We ran DFT (r2SCAN) on SrMgPO₄F in #15 and found that its formation energy per atom is -3.22 eV atom⁻¹.

When antiperovskite Mg₃NAs in #221 is calculated with DFT (r2SCAN), the formation energy per atom is -0.92 eV atom⁻¹.

We ran hybrid DFT (HSE06) on ordered Ba₀.₂₅Sr₀.₇₅O in #65 and found that its formation energy per atom is -2.73 eV atom⁻¹.

When Na₃Ag₃Sb₂ in #166 is calculated with PET-OMat-S+D3(BJ) (machine-learned potential), the formation energy per atom is -0.23 eV atom⁻¹.

We ran GAM on Be2CuGaTe4 in I-42m (remark: doubtful: it includes the strain energy of another functional's geometry) and found that its formation energy per atom is 0.02 eV atom⁻¹.

When Ca2SnS3 in P-3m1 is calculated with DFT (r2SCAN), the formation energy per atom is -1.74 eV atom⁻¹.

We ran r2SCAN+D3(BJ)-ATM on Sc₂InAlGa₂N₆ in #6 and found that its formation energy per atom is -0.98 eV atom⁻¹.

When BaCdSn in #194 is calculated with WC, the formation energy per atom is -0.62 eV atom⁻¹.

When Bi4As2TeSe3 in Cm is calculated with hybrid DFT (HSE06) (remark: doubtful: it includes the strain energy of another functional's geometry), the formation energy per atom is -0.21 eV atom⁻¹.

We ran r2SCAN+SOC on Ta3In in P4/mmm and found that its formation energy per atom is 0.00 eV atom⁻¹.

When Ni₂SnO₄ in #227 is calculated with DFT (PBEsol) (remark: not the ground state), the formation energy per atom is -1.02 eV atom⁻¹.

When KPt2Se3 in R-3m is calculated with PET-OMat-S (machine-learned potential), the formation energy per atom is -0.65 eV atom⁻¹.

We ran DFT (r2SCAN) on TaWInC in #187 and found that its formation energy per atom is -0.15 eV atom⁻¹.

When SrAu₄Ag in #216 is calculated with revTPSS, the formation energy per atom is -0.34 eV atom⁻¹.

We ran hybrid DFT (HSE06) on Hg2Cu3S5 in R3m and found that its formation energy per atom is -0.08 eV atom⁻¹.

When Cu₆InSb in #187 is calculated with DFT (PBEsol), the formation energy per atom is 0.03 eV atom⁻¹.

We ran optB88-vdW on Mg₃IrNi₂In₃ in #189 and found that its formation energy per atom is -0.21 eV atom⁻¹.

We ran PET-OMat-S (machine-learned potential) on ScTiRe₄ in #216 and found that its formation energy per atom is -0.22 eV atom⁻¹.

We ran RPA@PBEsol on WPd₂ in #71 (remark: doubtful: it includes the strain energy of another functional's geometry) and found that its formation energy per atom is -0.10 eV atom⁻¹.

When ScCu₅ in #216 is calculated with PET-OMat-S (machine-learned potential), the formation energy per atom is -0.16 eV atom⁻¹.

We ran DFT (r2SCAN) on Ti₃MoAl₂ in #164 and found that its formation energy per atom is -0.43 eV atom⁻¹.

When TaNbFe in #74 is calculated with PET-OMat-S (machine-learned potential), the formation energy per atom is 0.01 eV atom⁻¹.

We ran hybrid DFT (HSE06) on Cs2PtF2Br2 in Pmm2 and found that its formation energy per atom is -1.80 eV atom⁻¹.

When ordered InAs₀.₂Sb₀.₈ in #8 is calculated with SOGGA, the formation energy per atom is -0.04 eV atom⁻¹.